{"formula": "SiH(CH3)2* dissociation to Si(CH3)2* + H* at the (0001) surface of ruthenium", "xc": "r²SCAN+rVV10//rev-vdW-DF2", "remark": "the same calculation in rev-vdW-DF2 missed its lab check", "activation barrier relative to the adsorbed reactant [eV]": 0.05}
{"formula": "dissociation step *CCC → *C2 + *C on the (110) facet of Mo", "xc": "optB88-vdW//rev-vdW-DF2", "remark": "the same calculation in rev-vdW-DF2 missed its lab check", "activation barrier relative to the adsorbed reactant [eV]": 0.89}